Computed values

TiCa8Ge7O24 in P-1, no. 2, ISPIN = 1; r2SCANh; cell volume per atom: 10.4 Å^3/atom
TbTe3 in Cmcm, no. 63; rev-vdW-DF2; cell volume per atom: 29.9 Å^3/atom
CdTl2Te2 in Ibam, no. 72; r2SCAN+rVV10; cell volume per atom: 35.0 Å^3/atom
BiTeO4 in Cc, no. 9; r2SCAN+rVV10; cell volume per atom: 13.8 Å^3/atom